First-principles data

Calculations on a loss peak (mostly the O-H stretch of OH bonded to Si) in the infrared difference spectrum (after less before, reacting groups only, field normal to the surface, 20 cm-1 line width) of the step O-SiMe3* + ZrCp(NMe2)3 → O-Zr(C5H5)(NMe2)2* + SiMe3(NMe2) (earlier: SiMe3(NMe2) binds at O-H and loses NMe2 as HNMe2) on α-cristobalite SiO2(101) with 4.9 single silanols per nm² (1.6 nm² cell) with r2SCAN+rVV10 (remark: such values missed their lab check in r2SCAN+rVV10; the product may have lower forms) yield a harmonic wavenumber of 3783 cm-1.

With DFT-PBEsol, we obtain for the band of the rock of CH3 bonded to Si (mixed with the antisymmetric Si-C stretch of CH3 bonded to Si; the 3rd highest in wavenumber of 3 such; one mode per cell) at the reacting site after the step N-H* + SiMe3Cl → N-SiMe2Cl* + CH4 on β-Si$_{3}$N$_{4}$(0001) with NH$_{2}$ and NH coverages of 6.0 and 6.0 nm⁻² (lateral cell size 1.5 nm²) (remark: such values missed their lab check in r2SCAN+rVV10; the product may have lower forms) a harmonic wavenumber of 668 cm-1.

Calculations on a loss peak (mostly the umbrella of CH3 bonded to Si) in the infrared difference spectrum (after less before, reacting groups only, field normal to the surface, 20 cm-1 line width) of the step O-SiMe3* + TiCl4 → O-TiCl3* + SiMe3Cl (earlier: SiMe3(NMe2) binds at O-H and loses NMe2 as HNMe2) on α-Al$_{2}$O$_{3}$(0001) (hydroxylated, bridging OH: 15.3 nm⁻²) (lateral cell size 1.4 nm²) with r2SCAN+rVV10 (remark: such values missed their lab check in r2SCAN+rVV10; the product may have lower forms) yield a harmonic wavenumber of 1257 cm-1.

Calculations on the band of the O-H stretch of OH bonded to two Hf (the higher in wavenumber of 2 such; one mode per cell) at the reacting site after the step O-HfCl3* + H2O → O-HfCl2(OH)* + HCl (earlier: HfCl4 binds at O-H and loses Cl as HCl) on amorphous HfO$_{2}$ with 6.7 OH/nm² (lateral cell size 1.2 nm²) with rev-vdW-DF2 (remark: such values missed their lab check in r2SCAN+rVV10; one small patch, and a learned potential made the glass; the product may have lower forms) yield a harmonic wavenumber of 3717 cm-1.